{"formula": "Ti2GaN MAX phase", "case": "Cd_{Ga} center, sublattice concentration 1/8", "xc": "r²SCAN", "lattice constant a [Å]": 3.006, "lattice constant c [Å]": 13.36, "mean distance from the doped site to its 12 nearest neighbours [Å]": 2.923, "change in volume per atom [%]": 1.310}
{"formula": "Sc2Co3Si", "sg": "P6_3/mmc", "case": "(10-10) surface plane, film 12.9 angstroms in thickness", "xc": "r²SCAN", "density of states within about 0.2 eV of the Fermi level [states/eV per atom]": 0.925}
{"formula": "SrCuAs", "sg": "P6_3/mmc", "case": "Zn_{Cu} center, sublattice concentration 1/8", "xc": "GGA-PBEsol", "density of states within about 0.4 eV of the Fermi level [states/eV per atom]": 0.301}
{"formula": "Hf2ZrTiN2", "sg": "Amm2", "case": "neutral Hf_{Zr} center, 24 atoms per supercell", "xc": "BEEF-vdW", "density of states within about 0.4 eV of the Fermi level [states/eV per atom]": 0.476}
{"formula": "Hf5S6Se4", "sg": "C2/m", "case": "two-dimensional structure, 2L", "xc": "HSE06+D3(BJ)", "ionization potential [eV]": 6.50}
{"formula": "SrBi2O4", "sg": "C2/m", "xc": "HSE06+D3", "volume [Å³ per atom]": 18.9}
{"formula": "CaHgO2", "sg": "P63/mmc", "case": "Sc substituting for Ca, 1 in 8", "xc": "r²SCAN", "lattice constant a [Å]": 3.531, "lattice constant c [Å]": 12.45, "mean distance from the doped site to its 6 nearest neighbours [Å]": 2.153, "change in volume per atom [%]": -2.528}
{"formula": "Zr2Nb2Ta4SiGe3", "sg": "I4mm", "xc": "MACE-MPA-0 (machine-learned potential)", "volume [Å³ per atom]": 17.9}
{"formula": "Hf3Zr3AuSb2", "sg": "P31m", "case": "As_{Sb} center, sublattice concentration 1/6", "xc": "HSE", "density of states within about 0.4 eV of the Fermi level [states/eV per atom]": 0.451}
{"formula": "Ca2HfPbO6", "sg": "P2_1/c", "case": "(010) surface plane, film 8.7 angstroms in thickness", "xc": "HSE", "surface energy [J/m²]": 1.21}
{"formula": "CsScTl2Cl6", "sg": "R3", "case": "neutral Cl vacancy (site 2 of 2), 30-atom cell", "xc": "HISS", "remark": "doubtful: the run may have ended in a false, metastable or unconverged electronic or spin state", "calculated widest gap near the Fermi level [eV]": 4.795, "calculated gap between filled and empty levels [eV]": 0.000, "largest spin moment on one atom [μB]": 0.372}
{"formula": "Ti2Mo6CN3", "sg": "C2", "case": "neutral V_{Mo} center (next to 3 N), 36 atoms per supercell", "xc": "HSE", "density of states within about 0.4 eV of the Fermi level [states/eV per atom]": 0.377}
{"formula": "TaSnS4", "sg": "C2/m", "case": "two-dimensional structure, 5L", "xc": "LDA", "density of states within about 0.2 eV of the Fermi level [states/eV per atom]": 0.411}
{"formula": "Ti5Co6Cu", "sg": "C2/m", "xc": "MS-PBEl", "density of states within about 0.4 eV of the Fermi level [states/eV per atom]": 0.861}
{"formula": "Y4Rh2Au", "sg": "R-3m", "case": "(10-11) surface plane, film 4.1 angstroms in thickness", "xc": "HSE", "remark": "doubtful", "density of states within about 0.2 eV of the Fermi level [states/eV per atom]": 0.812}
{"formula": "Hf4SnS10", "sg": "C2/m", "case": "two-dimensional structure, 1 ML", "xc": "rev-vdW-DF2", "electron affinity [eV]": 5.64}
{"formula": "YSc2ZrSb2", "sg": "I4mm", "case": "(100) surface plane, film 4.2 angstroms in thickness", "xc": "HSE12s", "remark": "doubtful: it includes the strain energy of another functional's geometry", "surface energy [J/m²]": 1.26}
{"formula": "CsTlCu2Cl4", "sg": "I222", "case": "(100) surface plane, film 11.1 angstroms in thickness", "xc": "GGA-PBEsol", "calculated smallest direct gap [eV]": 2.808}
{"formula": "In5Al3P2As6", "sg": "Cm", "case": "C_{P} center (next to 2 Al and 2 In), sublattice concentration 1/4", "xc": "HSE", "calculated widest gap near the Fermi level [eV]": 1.027, "calculated gap between filled and empty levels [eV]": 0.000}
{"formula": "cobalt distannide", "sg": "I4/mcm", "case": "Au_{Co} center, sublattice concentration 1/8", "xc": "PET-OMat-S (machine-learned potential)", "substitution energy [eV]": 0.20}
{"formula": "wurtzite-derived Mg2PN3", "case": "Se_{N} center (next to 2 P), sublattice concentration 1/18", "xc": "WC", "net spin moment of the cell [μB]": 1, "largest spin moment on one atom [μB]": 0.225}
{"formula": "Au3Ag3Al2", "sg": "P-62m", "xc": "PET-OMat-S (machine-learned potential)", "remark": "without LO-TO splitting", "highest zone-center phonon frequency [cm⁻¹]": 259}
{"formula": "Lu3InS6", "sg": "R-3", "xc": "r2SCAN+D3(BJ)", "remark": "doubtful: it includes the strain energy of another functional's geometry", "formation energy [eV per atom]": -1.96}
{"formula": "WMoGe4", "sg": "Cmmm", "case": "neutral V_{W} center, 36 atoms per supercell", "xc": "BLYP", "density of states within about 0.4 eV of the Fermi level [states/eV per atom]": 0.232}